{"formula": "diamond cubic silicon", "case": "C_Si-Zn_Si complex, charge 0, C3v symmetry, atom: the defect's C, with 3 Si and 1 Zn as neighbours", "xc": "r2SCAN meta-GGA", "remark": "a nearby empty level may soften the modes too much; another spin is lower in r2SCAN", "on-site force constant (stiffest axis, with all other atoms held) [eV/Å²]": 15.8, "on-site force constant (middle axis, with all other atoms held) [eV/Å²]": 15.4, "on-site force constant (softest axis, with all other atoms held) [eV/Å²]": 11.1}
{"formula": "hydroxylated (-111) surface of monoclinic HfO2 with 2.3 terminal OH/nm² and 2.3 bridging OH/nm²", "case": "band of the torsion of CH3 bonded to Si (one mode per cell) at the reacting site after the step O-H* + SiMe2(NMe2)2 → O-SiMe2(NMe2)* + HNMe2, in-plane cell area of 1.3 nm²", "xc": "r2SCAN+rVV10", "remark": "such values missed their lab check in r2SCAN+rVV10; the product may have lower forms; less sure, as it couples to atoms that were held", "harmonic wavenumber [cm-1]": 325}
{"formula": "low-density amorphous InGaZnO4 (4.75 g/cm³)", "case": "Ga atom (bonded to 5 O; 3.50 Å from the defect) at interstitial H (charge -1; as H on metal; nearest metals Zn at 1.6 Å, In at 2.1 Å, Zn at 2.1 Å, Ga at 3.0 Å and In at 3.2 Å)", "xc": "r2SCAN meta-GGA", "remark": "such values missed their lab check; a learned potential made the glass; usually not the lowest form at this charge", "quadrupole coupling C_Q of ⁷¹Ga [MHz]": 4.7, "field-gradient asymmetry η": 0.47}
{"formula": "H–O bond scission of OH* to H* + O* over Rh(111)", "xc": "rev-vdW-DF2", "remark": "not checked against measurements", "reaction energy (each species adsorbed separately) [eV]": -0.29}
{"formula": "clean Ir(111)", "case": "Hf atom (in Cl3Hf; bonded to 3 Cl, and to 3 Ir of the surface) of the adsorbed product of the step HfCl4 → HfCl3* + Cl*, coverage = 0.98/nm2", "xc": "r2SCAN ΔSCF on r2SCAN+rVV10 geometries", "remark": "not checked against measurements; the product may have lower forms; less sure for a transition metal in a compound", "core-level Hf 4f7/2 binding-energy shift (relative to Hf bonded to 4 Cl in gaseous HfCl4, after adding the adsorbate-free surface's work function) [eV]": -3.09, "initial-state part of the Hf 4f7/2 shift (relative to Hf bonded to 4 Cl in gaseous HfCl4, after adding the adsorbate-free surface's work function) [eV]": -0.39, "final-state (screening) part of the Hf 4f7/2 shift (relative to Hf bonded to 4 Cl in gaseous HfCl4, after adding the adsorbate-free surface's work function) [eV]": -2.70}
{"formula": "nitrogen vacancy (V_N) in the vicinity of the Si3N4/Si(111) interface", "case": "within a-Si3N4, 3.6 Å beyond interface 2, first shell of 3 Si", "xc": "HSE06 hybrid DFT", "remark": "one site in one model", "net spin moment (charge state -1) [μB]": 0.00, "shortest distance across the vacancy, Si-Si (charge state -1) [Å]": 2.59}
{"formula": "Al(CH3)3(ads) on Ru(10-15)", "xc": "r2SCAN+rVV10//rev-vdW-DF2", "remark": "the same calculation in rev-vdW-DF2 missed its lab check on binding energies; some starts fell apart, so it may be short-lived", "harmonic free energy of adsorption at 10 Pa (200 °C) [eV]": -1.74, "harmonic free energy of adsorption at 10 Pa (300 °C) [eV]": -1.47, "harmonic free energy of adsorption at 10 Pa (400 °C) [eV]": -1.21}
{"formula": "H-passivated Si(001)-(2×1) with one C atom immediately below the reaction site", "case": "reaction BH3(g) + H* → BH2* + H2(g) (exchange with a surface group; the two bonds swap partners) at a surface Si atom, A = 2.36 nm² per surface cell", "xc": "ωB97M-V//r2SCAN+rVV10", "remark": "not checked against measurements; a barrierless path may exist; a higher saddle may lie on the way; the saddle covers only a later part of the step; the saddle may be that of another motion", "activation barrier (from the start of the path) [eV]": 0.31, "transition-state energy (relative to the separated reactants) [eV]": 0.01, "reverse barrier (from the adsorbed products) [eV]": 0.12}
{"formula": "intermediate of the gas-phase reaction RuCp2 + Si(OH)3(Si(OH)3) → Ru(Si(OH)3)Cp + Si(OH)3(cyclo[CHCHCHCHCH])", "case": "singlet, whose only reacting bonds are the old Ru-C and the new Ru-Si; second reactant: a molecular model of an oxygen vacancy, which is an Si-Si bond; surface modeled: silica", "xc": "ωB97X-D3(BJ)", "entropy at 298 K and 1 bar relative to the separated reactants [J/(mol K)]": -195.1, "Ru-Si distance (additional bond between the two reactants) [Å]": 2.34, "Ru-Si Mayer bond order (additional bond between the two reactants)": 0.86, "total Hirshfeld charge on the first reactant's atoms [e]": 0.32}
{"formula": "amorphous SiO2 with 4.1×10¹⁴ OH/cm²", "case": "reaction [C2HN3]H* + RuO4 → [C2HN3]ORuO2(OH)* at a full inhibitor layer of 1,2,4-triazole (bound by triazole + OH* → C2H2N3* + H2O; 3.4 per nm²), less one molecule per cell,, A = 1.45 nm² per cell", "xc": "optB88-vdW//r2SCAN+rVV10", "remark": "not checked against measurements; from a constrained structure, not a true saddle; one patch of a glass that a learned potential made; the slab has a lower form", "transition-state energy (relative to the separated reactants) [eV]": 0.52, "activation barrier (from the adsorbed state) [eV]": 1.10}
{"formula": "isolated slab with 6 metal-atom layers built from bulk ferroelectric Pca21 Hf0.5Zr0.5O2 in the (101) orientation", "case": "clean slab, c as the polar axis, Hf layers alternating with Zr layers", "xc": "r2SCAN+rVV10", "remark": "not checked against measurements", "mean cation Bader charge in cation layer 1 (counted from the polarization's positive face) [e]": 2.58, "mean cation Bader charge in cation layer 2 (counted from the polarization's positive face) [e]": 2.64, "mean cation Bader charge in cation layer 3 (counted from the polarization's positive face) [e]": 2.68, "mean cation Bader charge in cation layer 4 (counted from the polarization's positive face) [e]": 2.67, "mean cation Bader charge in cation layer 5 (counted from the polarization's positive face) [e]": 2.65, "mean cation Bader charge in cation layer 6 (counted from the polarization's positive face) [e]": 2.59}
{"formula": "normal Si-Si bond close to the Si(001)/SiO2 interface in model 3", "case": "1.5 Å into the Si from interface 1, at a site bonded to 1 O + 3 Si, Fermi level at the VBM of Si", "xc": "r2SCAN meta-GGA", "remark": "one site in one model; not checked against measurements", "formation energy from the neutral site as built (charge +2) [eV]": 1.83, "formation energy from the neutral site as built (charge 0) [eV]": 0.00}
{"formula": "TaNCl2* + H* → TaNCl* + HCl* on the N-terminated ε-TaN(10-11) surface", "xc": "harmonic transition-state theory on RPBE//rev-vdW-DF2", "remark": "only an estimate, as no saddle converged; a reactant or product has no intact minimum", "log10 of the forward rate constant in s⁻¹ (200 °C, per site at unit coverages)": -30.8, "log10 of the forward rate constant in s⁻¹ (300 °C, per site at unit coverages)": -23.2, "log10 of the forward rate constant in s⁻¹ (400 °C, per site at unit coverages)": -17.8}
{"formula": "amorphous Si3N4 surface with 4.3 NH2 nm⁻² and 4.3 NH nm⁻²", "case": "reaction N-H* + RuCp2 → N-Ru(C5H5)* + CpH (RuCp2 = bis(cyclopentadienyl)ruthenium), cell footprint 1.16 nm², gas pressure set to 10 Pa", "xc": "transition-state theory on r2SCAN+rVV10", "remark": "not checked against measurements; its edge-sharing tetrahedra may be unusually reactive; one patch of a glass that a learned potential made; the slab has a lower form", "Arrhenius activation energy of desorption of the gaseous product (250 °C) [eV]": 0.85, "log10 of the prefactor of desorption of the gaseous product in s⁻¹ (250 °C)": 18.4, "log10 of the rate constant of desorption of the gaseous product in s⁻¹ (250 °C)": 10.2}
{"formula": "R-type (parallel) bilayer InSe sliding from the AbbA BccB state to the AbbA CaaC state", "case": "compressed along the stacking direction at 2 GPa, stacking written bottom first, anions in caps", "xc": "DFT-LDA", "remark": "the same calculation in r2SCAN+rVV10 missed its lab check", "width of a shear domain wall (Frenkel-Kontorova model) [nm]": 2.21}
{"formula": "bare Mo(110)", "case": "MoCl5 adsorbed on a full inhibitor layer of pyridine (bound by pyridine → C5H4N* + ½ H2; 4.6 per nm²), 1.54 nm² cell, gas at 10 Pa", "xc": "transition-state theory on r2SCAN+rVV10", "remark": "not checked against measurements; each molecule is taken to wait as the bound ion; the adsorbed precursor is ionized, so this holds only at about one per cell; with estimated vibrations", "log10 of the equilibrium fractional coverage by the intact molecule, ignoring reactions (400 °C)": 0.0}